{"compound": "cubic Y2O3", "space_group": "Ia-3", "system": "Ge on Y's site next to a vacancy of O, charge 0, spin 1/2, on the Y site with 6 O at a mean 2.28 Å, about C1 symmetry, nucleus: Y with 5 O at 2.16 to 2.35 Å, 3.68 Å from the atom with the most spin", "method": "PBEsol on HSE06 geometries", "remark": "this charge is never the stable one; the isotropic part lacks core polarization", "⁸⁹Y Fermi contact coupling a_iso [MHz]": -14.0, "anisotropic ⁸⁹Y hyperfine parameter b (A∥ = a + 2b) [MHz]": -2.16}